{"formula": "amorphous ternary oxide containing indium and zinc in a mole ratio of 1 to 2", "case": "O atom (bonded to 2 In and 3 Zn at 2.11 to 2.21 Å), quenched structure 3, no defects", "xc": "LAK on r2SCAN geometries", "remark": "such values missed their lab check; a learned potential made the glass", "C_Q(¹⁷O) [MHz]": -1.66}
{"formula": "amorphous ternary oxide containing indium and gallium in a mole ratio of 1 to 5", "case": "O atom (bonded to 2 Ga at 1.79 to 1.82 Å), quenched structure 4, no defects", "xc": "LAK on r2SCAN geometries", "remark": "such values missed their lab check; a learned potential made the glass", "C_Q(¹⁷O) [MHz]": -6.41}
{"formula": "amorphous oxide with a metal composition of In:Ga:Zn = 3:1:1", "case": "O atom (bonded to 2 In and 1 Ga at 1.81 to 2.18 Å), quenched structure 6, no defects", "xc": "LAK on r2SCAN geometries", "remark": "such values missed their lab check; a learned potential made the glass", "C_Q(¹⁷O) [MHz]": 4.42}
{"formula": "amorphous oxide with a metal composition of In:Ga:Zn = 3:2:1", "case": "O atom (bonded to 3 In and 1 Ga; 2.59 Å from the defect) at an O vacancy (charge +2; the missing O was bonded to 1 In, 2 Ga and 1 Zn; nearest metals In at 2.3 Å, Ga at 2.3 Å, Ga at 2.4 Å, Zn at 2.9 Å and Ga at 3.0 Å)", "xc": "LAK on r2SCAN geometries", "remark": "such values missed their lab check; a learned potential made the glass", "C_Q(¹⁷O) [MHz]": -2.09}
{"formula": "amorphous oxide with a metal composition of In:Ga:Zn = 10:1:1", "case": "O atom (bonded to 3 In; 3.25 Å from the defect) at interstitial H (charge -1; as H on metal; nearest metals In at 1.8 Å, In at 2.6 Å, In at 2.9 Å, In at 3.0 Å and In at 3.1 Å)", "xc": "HSE06 on r2SCAN geometries", "remark": "such values missed their lab check; a learned potential made the glass; the structure isn't a minimum in HSE06; usually not the lowest form at this charge", "C_Q(¹⁷O) [MHz]": 3.59}
{"formula": "amorphous ternary oxide containing indium and gallium in a mole ratio of 3 to 1", "case": "O atom (of a hydroxyl; neighbours In at 2.23 Å (which has 6 O), In at 2.24 Å (5 O), In at 2.35 Å (6 O); H at 1.027 Å; 1.03 Å from the defect) at interstitial H (charge -1; as a hydroxyl; nearest metals In at 2.3 Å, In at 2.4 Å, In at 2.7 Å, In at 2.9 Å and In at 2.9 Å)", "xc": "HSE06 on r2SCAN geometries", "remark": "such values missed their lab check; a learned potential made the glass; metals trap two of the electrons, and in HSE06 such forms are almost never as stable as charge +1", "C_Q(¹⁷O) [MHz]": -3.02, "EFG tensor asymmetry": 0.39}
{"formula": "a-Ga2O3", "case": "O atom (bonded to 3 Ga at 1.82 to 2.06 Å), quenched structure 8, no defects", "xc": "r2SCAN with semicore states", "remark": "such values missed their lab check; a learned potential made the glass", "C_Q(¹⁷O) [MHz]": 6.18}
{"formula": "amorphous In-Ga-Zn oxide (In:Ga:Zn = 2:1:3)", "case": "O atom (bonded to 1 In and 3 Zn; 1.91 Å from the defect) at interstitial H (charge +1; as a hydroxyl; nearest metals Zn at 2.4 Å, Zn at 2.4 Å, In at 2.5 Å, In at 2.6 Å and In at 2.7 Å)", "xc": "LAK on r2SCAN geometries", "remark": "such values missed their lab check; a learned potential made the glass", "C_Q(¹⁷O) [MHz]": -3.47}
{"formula": "amorphous In-Ga-Zn oxide (In:Ga:Zn = 1:2:1)", "case": "O atom (of a hydroxyl; neighbours Ga at 1.85 Å (which has 4 O), Zn at 2.10 Å (4 O), Zn at 2.23 Å (3 O); H at 1.017 Å; 1.02 Å from the defect) at interstitial H (charge -1; as a hydroxyl; nearest metals Ga at 2.2 Å, Zn at 2.4 Å, Zn at 2.5 Å, Ga at 2.5 Å and Zn at 2.6 Å)", "xc": "LAK on r2SCAN geometries", "remark": "such values missed their lab check; a learned potential made the glass; metals trap two of the electrons, and in HSE06 such forms are almost never as stable as charge +1; includes a lasting rearrangement of the glass", "C_Q(¹⁷O) [MHz]": 4.63, "EFG tensor asymmetry": 0.86}
{"formula": "amorphous In2O3", "case": "O atom (bonded to 3 In at 2.14 to 2.15 Å), defect-free, quenched sample 7", "xc": "LAK on r2SCAN geometries", "remark": "such values missed their lab check; a learned potential made the glass; the sign means little, as η is near 1", "C_Q(¹⁷O) [MHz]": 2.99}
{"formula": "amorphous ternary oxide containing indium and zinc in a mole ratio of 2 to 1", "case": "O atom (bonded to 2 In and 1 Zn; to 2 In and 2 Zn without the defect; 2.88 Å from the defect) at an O vacancy (charge +2; the missing O was bonded to 3 In; nearest metals In at 2.0 Å, In at 2.3 Å, Zn at 3.3 Å, In at 3.3 Å and In at 3.6 Å)", "xc": "HSE06 on r2SCAN geometries", "remark": "such values missed their lab check; a learned potential made the glass; the structure isn't a minimum in HSE06; includes a lasting rearrangement of the glass", "C_Q(¹⁷O) [MHz]": 5.02}
{"formula": "amorphous ternary oxide containing gallium and zinc in a mole ratio of 1 to 1", "case": "O atom (bonded to 2 Ga and 1 Zn; 2.69 Å from the defect) at an O vacancy holding one H (charge +1; as H on metal; the missing O was bonded to 3 Ga; nearest metals Ga at 1.9 Å, Ga at 2.4 Å, Ga at 2.8 Å, Zn at 2.9 Å and Zn at 3.4 Å)", "xc": "r2SCAN meta-GGA", "remark": "such values missed their lab check; a learned potential made the glass", "C_Q(¹⁷O) [MHz]": 6.52, "EFG tensor asymmetry": 0.47}
{"formula": "amorphous oxide with a metal composition of In:Ga:Zn = 2:3:1", "case": "O atom (bonded to 3 In; 2.81 Å from the defect) at an O vacancy (charge +2; the missing O was bonded to 4 In; nearest metals In at 2.2 Å, In at 2.4 Å, In at 2.6 Å, Ga at 2.7 Å and In at 2.8 Å)", "xc": "LAK on r2SCAN geometries", "remark": "such values missed their lab check; a learned potential made the glass", "C_Q(¹⁷O) [MHz]": 5.09}
{"formula": "a-InGaZnO4 obtained at a quenching rate of 3 K ps⁻¹", "case": "O atom (bonded to 2 In, 1 Ga and 1 Zn; to 1 In, 1 Ga and 1 Zn without the defect; 3.04 Å from the defect) at an O vacancy with one H 3.6 Å away (charge -1; as H on metal; the missing O was bonded to 2 In and 1 Zn; the metals nearest to the vacant site are Zn at 1.4 Å, Ga at 1.5 Å, In at 2.4 Å, Zn at 2.9 Å and Zn at 3.5 Å)", "xc": "HSE06 on r2SCAN geometries", "remark": "such values missed their lab check; a learned potential made the glass; metals trap two of the electrons, and in HSE06 such forms are almost never as stable as charge +1; the sign means little, as η is near 1", "C_Q(¹⁷O) [MHz]": -3.49}
{"formula": "amorphous In-Ga oxide (In:Ga = 1:1)", "case": "O atom (bonded to 1 In and 2 Ga; 3.49 Å from the defect) at interstitial H (charge -1; as a hydroxyl; nearest metals Ga at 2.3 Å, Ga at 2.6 Å, In at 2.6 Å, Ga at 2.7 Å and In at 2.7 Å)", "xc": "LAK on r2SCAN geometries", "remark": "such values missed their lab check; a learned potential made the glass; metals trap two of the electrons, and in HSE06 such forms are almost never as stable as charge +1; includes a lasting rearrangement of the glass", "C_Q(¹⁷O) [MHz]": 4.04}
{"formula": "amorphous oxide with a metal composition of In:Ga:Zn = 1:3:6", "case": "O atom (bonded to 1 Ga and 2 Zn; 3.57 Å from the defect) at an O vacancy holding two H (charge +2; as one H on metal and a hydroxyl; the missing O was bonded to 2 Ga and 1 Zn; nearest metals Ga at 1.8 Å, Ga at 1.9 Å, Zn at 2.6 Å, Zn at 3.2 Å and Ga at 3.4 Å)", "xc": "r2SCAN meta-GGA", "remark": "such values missed their lab check; a learned potential made the glass", "C_Q(¹⁷O) [MHz]": 4.43, "EFG tensor asymmetry": 0.20}
{"formula": "amorphous oxide with a metal composition of In:Ga:Zn = 1:1:4", "case": "O atom (bonded to 1 Ga and 3 Zn; 3.88 Å from the defect) at interstitial H (charge -1; as a hydroxyl; nearest metals Zn at 2.4 Å, Ga at 2.6 Å, Zn at 2.6 Å, Ga at 2.7 Å and Zn at 2.8 Å)", "xc": "HSE06 on r2SCAN geometries", "remark": "such values missed their lab check; a learned potential made the glass; the structure isn't a minimum in HSE06; it may ionize in a larger cell; metals trap two of the electrons, and in HSE06 such forms are almost never as stable as charge +1; includes a lasting rearrangement of the glass", "C_Q(¹⁷O) [MHz]": -2.29}
{"formula": "amorphous In-Zn oxide (In:Zn = 1:5)", "case": "O atom (bonded to 1 In and 4 Zn; 3.61 Å from the defect) at an O vacancy (charge 0; the missing O was bonded to 2 In and 2 Zn; nearest metals In at 1.2 Å, Zn at 2.0 Å, In at 2.5 Å, Zn at 2.7 Å and Zn at 3.6 Å)", "xc": "LAK on r2SCAN geometries", "remark": "such values missed their lab check; a learned potential made the glass", "C_Q(¹⁷O) [MHz]": 2.69}
{"formula": "amorphous Ga-Zn oxide (Ga:Zn = 5:1)", "case": "O atom (bonded to 2 Ga and 1 Zn; 2.93 Å from the defect) at interstitial H (charge -1; as H on metal; nearest metals Zn at 1.7 Å, Ga at 1.7 Å, Zn at 2.5 Å, Ga at 2.9 Å and Ga at 3.1 Å)", "xc": "HSE06 on r2SCAN geometries", "remark": "such values missed their lab check; a learned potential made the glass; usually not the lowest form at this charge", "C_Q(¹⁷O) [MHz]": 5.41}
{"formula": "amorphous ternary oxide containing gallium and zinc in a mole ratio of 1 to 5", "case": "O atom (bonded to 4 Zn; 3.78 Å from the defect) at an O vacancy holding one H (charge -1; as H on metal; the missing O was bonded to 1 Ga and 2 Zn; nearest metals Ga at 1.5 Å, Zn at 1.5 Å, Zn at 1.9 Å, Zn at 3.1 Å and Zn at 3.2 Å)", "xc": "r2SCAN meta-GGA", "remark": "such values missed their lab check; a learned potential made the glass; it may ionize in a larger cell; metals trap two of the electrons, and in HSE06 such forms are almost never as stable as charge +1", "C_Q(¹⁷O) [MHz]": 2.15, "EFG tensor asymmetry": 0.24}
{"formula": "amorphous oxide with a metal composition of In:Ga:Zn = 1:4:1", "case": "O atom (bonded to 3 Ga; 2.85 Å from the defect) at an O vacancy (charge 0; the missing O was bonded to 2 Ga and 1 Zn; nearest metals Zn at 1.3 Å, Ga at 1.5 Å, Ga at 2.9 Å, Ga at 3.2 Å and Ga at 3.3 Å)", "xc": "r2SCAN meta-GGA", "remark": "such values missed their lab check; a learned potential made the glass", "C_Q(¹⁷O) [MHz]": 5.96, "EFG tensor asymmetry": 0.59}
{"formula": "amorphous oxide with a metal composition of In:Ga:Zn = 2:1:2", "case": "O atom (bonded to 3 In and 1 Ga; 3.70 Å from the defect) at an O vacancy holding one H (charge +1; as H on metal; the missing O was bonded to 2 In and 1 Ga; nearest metals In at 2.0 Å, Ga at 2.0 Å, In at 2.1 Å, Ga at 3.2 Å and Zn at 3.6 Å)", "xc": "LAK on r2SCAN geometries", "remark": "such values missed their lab check; a learned potential made the glass; includes a lasting rearrangement of the glass", "C_Q(¹⁷O) [MHz]": 1.87}
{"formula": "amorphous Ga-Zn oxide (Ga:Zn = 2:1)", "case": "O atom (bonded to 3 Ga; 3.23 Å from the defect) at an O vacancy (charge +2; the missing O was bonded to 3 Ga; nearest metals Ga at 1.7 Å, Ga at 1.9 Å, Ga at 2.5 Å, Ga at 3.3 Å and Zn at 3.3 Å)", "xc": "r2SCAN meta-GGA", "remark": "such values missed their lab check; a learned potential made the glass; includes a lasting rearrangement of the glass", "C_Q(¹⁷O) [MHz]": 5.10, "EFG tensor asymmetry": 0.67}
{"formula": "amorphous ternary oxide containing indium and zinc in a mole ratio of 5 to 1", "case": "O atom (bonded to 3 In at 2.08 to 2.10 Å) (the lower in coupling of 2 such), quenched structure 3, no defects", "xc": "LAK on r2SCAN geometries", "remark": "such values missed their lab check; a learned potential made the glass; the sign means little, as η is near 1", "C_Q(¹⁷O) [MHz]": -5.04}
{"formula": "amorphous oxide with a metal composition of In:Ga:Zn = 4:1:1", "case": "O atom (bonded to 3 In; 3.42 Å from the defect) at interstitial H (charge -1; as H on metal; nearest metals Ga at 1.6 Å, Zn at 1.8 Å, In at 2.5 Å, Zn at 2.7 Å and Ga at 3.1 Å)", "xc": "HSE06 on r2SCAN geometries", "remark": "such values missed their lab check; a learned potential made the glass; usually not the lowest form at this charge; includes a lasting rearrangement of the glass", "C_Q(¹⁷O) [MHz]": 5.75}
{"formula": "amorphous ternary oxide containing gallium and zinc in a mole ratio of 1 to 2", "case": "O atom (bonded to 4 Zn; 3.14 Å from the defect) at interstitial H (charge -1; as H on metal; nearest metals Zn at 1.6 Å, Ga at 2.9 Å, Zn at 3.0 Å, Zn at 3.2 Å and Ga at 3.4 Å)", "xc": "r2SCAN meta-GGA", "remark": "such values missed their lab check; a learned potential made the glass; usually not the lowest form at this charge", "C_Q(¹⁷O) [MHz]": -1.06, "EFG tensor asymmetry": 0.64}
{"formula": "amorphous ternary oxide containing indium and gallium in a mole ratio of 1 to 2", "case": "O atom (bonded to 2 Ga; 3.58 Å from the defect) at an O vacancy (charge +2; the missing O was bonded to 2 In and 1 Ga; nearest metals In at 2.2 Å, In at 2.3 Å, Ga at 2.8 Å, Ga at 3.3 Å and Ga at 3.5 Å)", "xc": "r2SCAN meta-GGA", "remark": "such values missed their lab check; a learned potential made the glass; includes a lasting rearrangement of the glass", "C_Q(¹⁷O) [MHz]": 4.96, "EFG tensor asymmetry": 0.89}
{"formula": "amorphous ternary oxide containing indium and zinc in a mole ratio of 1 to 1", "case": "O atom (bonded to 4 In; 3.28 Å from the defect) at interstitial H (charge -1; as H on metal; nearest metals In at 1.8 Å, Zn at 2.6 Å, In at 3.1 Å, Zn at 3.1 Å and Zn at 3.1 Å)", "xc": "LAK on r2SCAN geometries", "remark": "such values missed their lab check; a learned potential made the glass; usually not the lowest form at this charge", "C_Q(¹⁷O) [MHz]": 2.62}
{"formula": "amorphous ternary oxide containing indium and gallium in a mole ratio of 2 to 1", "case": "O atom (neighbours In at 2.10 Å (which has 5 O), In at 2.11 Å (6 O), In at 2.15 Å (6 O); 3.66 Å from the defect) at interstitial H (charge -1; as H on metal; nearest metals Ga at 1.7 Å, In at 1.9 Å, In at 2.9 Å, In at 3.2 Å and Ga at 3.6 Å)", "xc": "HSE06 on r2SCAN geometries", "remark": "such values missed their lab check; a learned potential made the glass; usually not the lowest form at this charge", "C_Q(¹⁷O) [MHz]": 4.98, "EFG tensor asymmetry": 0.26}
{"formula": "amorphous ternary oxide containing indium and zinc in a mole ratio of 1 to 3", "case": "O atom (bonded to 4 Zn; 3.47 Å from the defect) at interstitial H (charge -1; as H on metal; nearest metals Zn at 1.6 Å, Zn at 1.7 Å, Zn at 2.8 Å, Zn at 3.1 Å and Zn at 3.2 Å)", "xc": "HSE06 on r2SCAN geometries", "remark": "such values missed their lab check; a learned potential made the glass; usually not the lowest form at this charge; includes a lasting rearrangement of the glass", "C_Q(¹⁷O) [MHz]": -2.35}
{"formula": "amorphous oxide with a metal composition of In:Ga:Zn = 5:1:6", "case": "O atom (neighbours Ga at 1.94 Å (which has 5 O), In at 2.04 Å (6 O), In at 2.09 Å (5 O); 2.55 Å from the defect) at interstitial H (charge -1; as H on metal; nearest metals In at 1.8 Å, In at 1.9 Å, In at 2.8 Å, Ga at 3.1 Å and In at 3.5 Å)", "xc": "LAK on r2SCAN geometries", "remark": "such values missed their lab check; a learned potential made the glass; usually not the lowest form at this charge; includes a lasting rearrangement of the glass", "C_Q(¹⁷O) [MHz]": 4.74, "EFG tensor asymmetry": 0.57}